m-HfO2, point defect Te_{O}, on O bonded to 3 Hf at 2.08 Å on average, magnetization 1 μB per cell at charge +1 and 0 μB per cell at charge 0 by HISS (remark: it has rearranged away from the named sites; one charge is never the lowest (negative U); such barriers missed their lab check, and real ones can be far lower) -> classical electron-capture energy barrier from the crossing of the configuration-coordinate curves, initial charge +1 0.91 eV, activation barrier for capture of an electron at charge +1, Marcus model 1.15 eV
wurtzite GaN (P63mc), F_{N}-V_{Ga} associate, M_tot = 1 μ_B at q = 0, M_tot = 0 μ_B at q = -1 by HISS (remark: from an extrapolated curve; such barriers missed their lab check, and real ones can be far lower) -> classical hole-capture energy barrier from the crossing of the configuration-coordinate curves, initial charge -1 0.64 eV
4H-SiC, point defect In_{Si}, Si(h) site, total magnetization 1 μ_B (q = 0) and 0 μ_B (q = -1) by r2SCAN (remark: from an extrapolated curve; such barriers missed their lab check, and real ones can be far lower) -> classical hole-capture energy barrier from the crossing of the configuration-coordinate curves, initial charge -1 0.02 eV
indium gallium zinc oxide InGaZnO4 (P2/m), point defect Zn_{Ga}, cation-ordered cell, M = 1 μB at charge 0, M = 0 μB at charge -1 by r2SCAN (remark: such barriers missed their lab check, and real ones can be far lower) -> classical electron-capture energy barrier from the crossing of the configuration-coordinate curves, initial charge 0 0.59 eV